DFT results

Crystal  Symmetry  Case  Method  Static dielectric constant κ
LaAuSe$_{2}$  C2/m  -1% biaxial strain in the (001) plane  r²SCAN  14.1
ordered Mo$_{0.75}$W$_{0.25}$O$_{3}$  P1  +3% biaxial strain in the (001) plane  r²SCAN  17.0